At the diffusion Monte Carlo on cohesion (with LDA's fixed nodes) level, C16TeS2 in #1 shows a DMC cohesive energy of 6.82 eV atom⁻¹.

According to diffusion Monte Carlo on cohesion (with LDA's fixed nodes), Ba2Ca2Sb2O in #139 has a DMC cohesive energy of 4.09 eV atom⁻¹.

According to diffusion Monte Carlo on cohesion (with LDA's fixed nodes), Rb4K2Zr2Se2BrClF8 in #99 has a DMC cohesive energy of 4.52 eV atom⁻¹.

According to diffusion Monte Carlo on cohesion (with LDA's fixed nodes), cubic Y2O3 in #206 has a DMC cohesive energy of 7.30 eV atom⁻¹. Measurements on it find a cohesive energy of 7.27 eV per atom (cubic, atomization enthalpy at 298 K, thermochemical cycle).

At the diffusion Monte Carlo on cohesion (with LDA's fixed nodes) level, MgBe10C4N2 in #166 shows a DMC cohesive energy of 4.98 eV atom⁻¹.

According to diffusion Monte Carlo on cohesion (with LDA's fixed nodes), Cs7(CN)Br6 in Cm has a DMC cohesive energy of 3.48 eV atom⁻¹.

According to diffusion Monte Carlo on cohesion (with LDA's fixed nodes), B2PS in #164 has a DMC cohesive energy of 5.04 eV atom⁻¹.

At the diffusion Monte Carlo on cohesion (with LDA's fixed nodes) level, Li4TeO5 in I4/m shows a DMC cohesive energy of 4.07 eV atom⁻¹.

According to diffusion Monte Carlo on cohesion (with LDA's fixed nodes), AlSi2C2N in #36 has a DMC cohesive energy of 6.21 eV atom⁻¹.

According to diffusion Monte Carlo on cohesion (with LDA's fixed nodes), antiperovskite Mg3AsN in Pm-3m has a DMC cohesive energy of 3.28 eV atom⁻¹.

According to diffusion Monte Carlo on cohesion (with LDA's fixed nodes), SrI2 in #61 has a DMC cohesive energy of 3.46 eV atom⁻¹. As measured, it has a cohesive energy of 3.23 eV per atom (heats of formation).

According to diffusion Monte Carlo on cohesion (with LDA's fixed nodes), LiBe2BO4 in #31 has a DMC cohesive energy of 6.03 eV atom⁻¹.

At the diffusion Monte Carlo on cohesion (with LDA's fixed nodes) level, MgB2O4 in #15 shows a DMC cohesive energy of 6.32 eV atom⁻¹.

At the diffusion Monte Carlo on cohesion (with LDA's fixed nodes) level, BaSiN2 in #64 shows a DMC cohesive energy of 5.52 eV atom⁻¹.

At the diffusion Monte Carlo on cohesion (with LDA's fixed nodes) level, PIO4 in #82 shows a DMC cohesive energy of 3.85 eV atom⁻¹.

According to diffusion Monte Carlo on cohesion (with LDA's fixed nodes), SbO(AsO4) in P212121 has a DMC cohesive energy of 4.28 eV atom⁻¹.

According to diffusion Monte Carlo on cohesion (with LDA's fixed nodes), Be4P2S in #119 has a DMC cohesive energy of 3.86 eV atom⁻¹.

At the diffusion Monte Carlo on cohesion (with LDA's fixed nodes) level, Ca(ClO4)2 in #147 shows a DMC cohesive energy of 2.96 eV atom⁻¹.

According to diffusion Monte Carlo on cohesion (with LDA's fixed nodes), LiClO4 in Pnma has a DMC cohesive energy of 2.86 eV atom⁻¹.

According to diffusion Monte Carlo on cohesion (with LDA's fixed nodes), Be3B2C in Pnma has a DMC cohesive energy of 4.97 eV atom⁻¹.

According to diffusion Monte Carlo on cohesion (with LDA's fixed nodes), B4C in #8 has a DMC cohesive energy of 6.49 eV atom⁻¹. Measurements on B4C (rhombohedral, R-3m) find a cohesive energy of 6.36 eV per atom (atomization energy from thermochemical data at 298 K).

According to diffusion Monte Carlo on cohesion (with LDA's fixed nodes), MgB2C6 in #14 has a DMC cohesive energy of 6.59 eV atom⁻¹.

At the diffusion Monte Carlo on cohesion (with LDA's fixed nodes) level, Rb3SiTe3 in #12 shows a DMC cohesive energy of 3.07 eV atom⁻¹.

At the diffusion Monte Carlo on cohesion (with LDA's fixed nodes) level, Be7C2N2 in #115 shows a DMC cohesive energy of 5.04 eV atom⁻¹.